Relaxed structures from a DFT study of C on B's site next to Mg on B's site in BN (F-43m)

They can include metastable forms, forms that only their symmetry keeps from distorting, and reference structures, such as a clean host or a free molecule. Many lattices were held, and may come from another functional. Learned potentials proposed many of the starting structures, and made any amorphous part.

A supercell with the defect (106 B, 1 C, 1 Mg and 108 N atoms, charge +1, net moment 1 μB), relaxed in HSE06:
216
Lattice="0 10.8294 0 -10.8294 0 0 0 0 10.8294" pbc="T T T"
B -3.614 0.007 0.002
B -0.002 3.61 -0.001
B -9.021 5.411 0.003
B -0.001 7.196 0.031
B -5.41 9.024 0
B -1.813 9.043 0
Mg -8.997 9.058 0.028
N -9.927 0.887 0.886
N -6.283 0.935 0.915
N -2.711 0.906 0.903
N -8.123 2.704 0.901
N -4.507 2.713 0.903
N -0.905 2.707 0.901
N -9.929 4.509 0.903
N -6.315 4.509 0.901
N -2.712 4.508 0.901
N -8.124 6.313 0.9
N -4.507 6.315 0.901
N -0.931 6.298 0.897
N -6.31 8.124 0.903
N -2.701 8.122 0.893
N -4.509 9.93 0.904
N -0.911 9.924 0.898
N -10.063 7.988 1.052
N -7.921 10.118 1.102
B -9.028 0.034 1.846
B -5.394 0.009 1.815
B -1.81 0.001 1.806
B -7.212 1.825 1.812
B -3.607 1.81 1.806
B -0.008 1.803 1.802
B -9.026 3.61 1.806
B -5.412 3.614 1.805
B -1.808 3.609 1.805
B -7.221 5.413 1.803
B -3.611 5.412 1.805
B -0.006 5.404 1.811
B -9.055 7.185 1.834
B -5.41 7.214 1.806
B -1.815 7.213 1.811
B -7.174 9.019 1.85
B -3.607 9.026 1.806
B -0.035 8.987 1.837
N -8.109 0.935 2.739
N -4.504 0.909 2.713
N -0.904 0.901 2.705
N -9.93 2.705 2.706
N -6.312 2.714 2.712
N -2.707 2.707 2.708
N -8.123 4.509 2.709
N -4.512 4.512 2.707
N -0.908 4.507 2.709
N -9.932 6.284 2.741
N -6.317 6.316 2.707
N -2.712 6.312 2.709
N -8.121 8.124 2.713
N -4.507 8.12 2.709
N -0.938 8.118 2.742
N -9.926 9.925 2.711
N -6.279 9.94 2.745
N -2.71 9.928 2.709
B -7.209 0.008 3.63
B -3.606 0.001 3.613
B -0.005 0.001 3.611
B -9.033 1.822 3.624
B -5.411 1.809 3.613
B -1.807 1.805 3.61
B -7.219 3.614 3.611
B -3.61 3.61 3.609
B -0.005 3.608 3.612
B -9.029 5.401 3.623
B -5.415 5.413 3.609
B -1.809 5.41 3.611
B -7.219 7.214 3.614
B -3.611 7.214 3.611
B -0.01 7.209 3.621
B -9.024 9.024 3.614
B -5.396 9.017 3.628
B -1.82 9.02 3.622
N -9.93 0.906 4.513
N -6.311 0.909 4.519
N -2.706 0.903 4.513
N -8.121 2.713 4.516
N -4.511 2.708 4.513
N -0.905 2.705 4.513
N -9.93 4.506 4.521
N -6.317 4.512 4.512
N -2.709 4.51 4.512
N -8.124 6.315 4.517
N -4.513 6.314 4.511
N -0.909 6.311 4.518
N -9.93 8.121 4.514
N -6.316 8.12 4.517
N -2.715 8.119 4.519
N -8.12 9.93 4.514
N -4.504 9.928 4.52
N -0.906 9.927 4.514
B -9.022 0.007 5.41
B -5.411 0.001 5.418
B -1.807 0 5.412
B -7.218 1.81 5.416
B -3.61 1.805 5.414
B -0.002 1.809 5.413
B -9.028 3.612 5.415
B -5.415 3.61 5.413
B -1.807 3.609 5.413
B -7.219 5.412 5.413
B -3.612 5.411 5.412
B -0.006 5.413 5.418
B -9.027 7.219 5.415
B -5.413 7.215 5.413
B -1.813 7.212 5.411
B -7.218 9.026 5.417
B -3.609 9.019 5.415
B -0.004 9.024 5.408
N -8.121 0.906 6.313
N -4.511 0.903 6.318
N -0.908 0.9 6.317
N -9.929 2.714 6.311
N -6.316 2.707 6.317
N -2.708 2.707 6.316
N -8.123 4.508 6.312
N -4.512 4.51 6.315
N -0.905 4.512 6.318
N -9.931 6.325 6.324
N -6.315 6.313 6.312
N -2.709 6.313 6.315
N -8.131 8.122 6.323
N -4.505 8.12 6.309
N -0.909 8.119 6.312
N -9.929 9.932 6.311
N -6.315 9.928 6.314
N -2.707 9.927 6.317
B -10.823 0.014 7.197
B -7.217 0.002 7.214
B -3.612 0 7.217
B -9.026 1.821 7.203
B -5.414 1.806 7.217
B -1.807 1.808 7.217
B -7.219 3.609 7.216
B -3.611 3.609 7.217
B -0.003 3.613 7.217
B -9.026 5.406 7.211
B -5.414 5.411 7.215
B -1.809 5.41 7.215
B -7.213 7.213 7.209
B -3.613 7.212 7.211
B -0.02 7.218 7.214
B -9.024 9.043 7.211
B -5.402 9.02 7.204
B -1.825 9.008 7.199
N -9.932 0.931 8.087
N -6.319 0.901 8.12
N -2.707 0.9 8.116
N -8.123 2.707 8.119
N -4.511 2.706 8.119
N -0.907 2.713 8.117
N -9.929 4.512 8.121
N -6.315 4.507 8.116
N -2.706 4.512 8.119
N -8.127 6.298 8.094
N -4.506 6.311 8.115
N -0.904 6.319 8.12
N -6.282 8.118 8.087
N -2.712 8.119 8.115
N -9.966 8.166 8.146
N -8.126 9.925 8.113
N -4.51 9.928 8.118
N -0.913 9.897 8.111
B -9.059 0.017 8.967
B -5.412 0.001 9.019
B -1.827 0.014 9.031
B -7.222 1.803 9.016
B -3.611 1.809 9.021
B -0.009 1.82 9.014
B -9.025 3.61 9.022
B -5.412 3.609 9.019
B -1.807 3.613 9.021
B -10.828 5.413 9.026
B -7.213 5.405 9.019
B -3.607 5.413 9.018
B -8.994 7.196 9.024
B -5.403 7.209 9.014
B -1.81 7.218 9.004
B -7.187 8.988 8.99
B -3.616 9.024 9.02
C -0.037 9.062 8.987
N -10.107 10.016 9.747
N -7.972 7.989 9.791
N -8.137 0.887 9.926
N -4.511 0.906 9.924
N -0.937 0.931 9.921
N -9.93 2.706 9.924
N -6.318 2.705 9.923
N -2.713 2.714 9.924
N -8.121 4.509 9.924
N -4.503 4.506 9.923
N -0.904 4.512 9.924
N -9.923 6.32 9.931
N -6.283 6.284 9.922
N -2.7 6.325 9.922
N -4.51 8.121 9.924
N -0.878 8.165 9.887
N -6.312 9.926 9.927
N -2.713 9.932 9.924
B -7.177 0.035 10.826
B -0.057 0.017 10.794
B -9.028 1.804 10.825
B -5.399 1.823 10.821
B -1.821 1.821 10.827
B -7.218 3.61 10.827
B -3.609 3.612 10.825
B -5.401 5.401 10.824
B -1.814 5.405 10.828
B -7.19 7.186 10.799
B -3.609 7.219 10.826
